| Formula | Symmetry | Case | Theory | Remark | Defect formation enthalpy ΔHf [eV] |
|---|---|---|---|---|---|
| Ni2PAs | C2/m, #12 | neutral nickel vacancy (V_Ni) (next to 2 As, 2 Ni and 4 P), 32-atom cell, from the pure elements | PBEsol | - | 1.03 |
| Sn4S7Se | Pm | neutral S vacancy (site 6 of 7), 24-atom cell, from the pure elements | PBE+D3(BJ) | - | 1.78 |
| KNa4Cl5 | C2/m, #12 | neutral interstitial sodium (Na_i), 30-atom cell, from the pure elements | PBE | doubtful: it relaxed to a cell whose proportions differ from the given one's by over 8% | 2.30 |
| Li3Ag3Cl5Br | P3m1, #156 | neutral lithium vacancy (V_Li) (site 1 of 3), 36-atom cell, from the pure elements | PET-OMat-S (machine-learned potential) | - | 2.95 |
| NbMo3S5Se3 | P3m1, #156 | neutral selenium vacancy (V_Se) (site 1 of 3), 36-atom cell, from the pure elements | SCAN | doubtful: it includes the strain energy of another functional's geometry | 2.69 |
| Ru2GaAl | P4/mmm, #123 | neutral aluminum vacancy (V_Al), 32-atom cell, from the pure elements | PET-OMAD-S (machine-learned potential) | - | 4.40 |
| BN | P-6m2, #187 | neutral hydrogen at an interstitial site (H_i), 36-atom cell, B-rich | r2SCAN+rVV10 | doubtful: it includes the strain energy of another functional's geometry | 3.60 |
| 1T-PtSe2 | P-3m1 | neutral Se vacancy, under +1.6% of biaxial strain in the (0001) plane, 27-atom cell, Pt-rich | PBE+D3(BJ) | doubtful | 1.88 |
| SnC | P63mc, #186 | neutral tin vacancy (V_Sn) (site 2 of 2), 32-atom cell, C-rich | PBEsol | - | 7.75 |
| GaAl5P3Sb3 | P1, #1 | neutral aluminum vacancy (V_Al) (site 3 of 5), 24-atom cell, from the pure elements | PET-MAD-S 1.6 (machine-learned potential) | - | 2.27 |
| LiAgTa2O6 | R3 | neutral Ta vacancy (site 2 of 2), 40-atom cell, from the pure elements | PBEsol | - | 13.17 |
| CoNiSi4 | Imma, #74 | neutral silicon vacancy (V_Si) (next to 1 Co and 3 Ni), 24-atom cell, from the pure elements | r2SCAN | doubtful: it includes the strain energy of another functional's geometry | 2.24 |
| GeSi5N8 | I-4, #82 | neutral nitrogen vacancy (V_N) (next to 1 Ge and 2 Si), 28-atom cell, from the pure elements | LDA | doubtful: it includes the strain energy of another functional's geometry | 4.70 |
| TaNbCN | P3m1, #156 | neutral carbon vacancy (V_C) (next to 6 Ta), 32-atom cell, from the pure elements | PET-OMAD-S (machine-learned potential) | - | 1.42 |
| CoNi3Si8 | Pmmm, #47 | neutral interstitial nickel (Ni_i), 24-atom cell, from the pure elements | PBEsol | - | 0.58 |
| 2H-MoS2 | P63/mmc, #194 | neutral sulfur vacancy (V_S), under +2.4% of biaxial strain in the (0001) plane, 24-atom cell, Mo-rich | PBE+D3(BJ) | - | 2.06 |
| AlGaP2 | P4/mmm, #123 | neutral aluminum-on-phosphorus antisite (Al_P) (next to 4 Al and 2 Ga), 32-atom cell, from the pure elements | PBE | doubtful: it includes the strain energy of another functional's geometry | 1.30 |
| Ge5Si7 | P3m1, #156 | neutral germanium-on-silicon antisite (Ge_Si) (site 4 of 7), 48-atom cell, Si-rich | PW91 | doubtful: it includes the strain energy of another functional's geometry | -0.08 |
| NbW2MoS8 | Pmm2, #25 | neutral sulfur vacancy (V_S) (site 4 of 4), 24-atom cell, from the pure elements | PBE+D3(BJ) | - | 3.66 |
| Cu2GaAlO4 | P-3m1, #164 | neutral gallium-on-copper antisite (Ga_Cu), 32-atom cell, from the pure elements | AM05 | doubtful: it includes the strain energy of another functional's geometry | 0.20 |
| NaYS2 | R-3m, #166 | neutral copper at an interstitial site (Cu_i), 28-atom cell, from the pure elements | PET-OMat-S (machine-learned potential) | - | 1.74 |
| Pt2Sn3 | P63/mmc, #194 | neutral hydrogen at an interstitial site (H_i), 30-atom cell, Pt-rich | PBEsol | - | 0.80 |
| Mg5ZnO6 | P31m, #157 | neutral oxygen vacancy (V_O) (site 2 of 3), 36-atom cell, from the pure elements | MACE-MPA-0+D3(BJ) (machine-learned potential) | - | 6.88 |
| La2TiMoN4 | P-6m2, #187 | neutral molybdenum vacancy (V_Mo), 32-atom cell, from the pure elements | LDA | doubtful: it includes the strain energy of another functional's geometry | 5.75 |